Task: estimate the r2SCAN result for Pb2CdF6 (Immm).
Answer: static ε_r 19

Q: What does r2SCAN give for CdSiP2 (Pna21)?
A: The static ε_r is 12.

Task: estimate the r2SCAN+rVV10 result for CuCsBr2 (I-4m2).
Answer: static ε_r 7

Task: estimate the r2SCAN+D4 result for TiO5S (Cc).
Answer: static ε_r 12